DFT results

With DFT (LDA), we obtain for tetragonal FeCoNi4S8 (I-4m2) a density of states within about 0.4 eV of the Fermi level of 0.548 states/eV per atom. With DFT-r2SCAN, we obtain for a neutral Si-on-Ge antisite in tetragonal CaAg2GeSi (I4mm) (25-atom cell) a density of states within about 0.4 eV of the Fermi level of 0.297 states/eV per atom.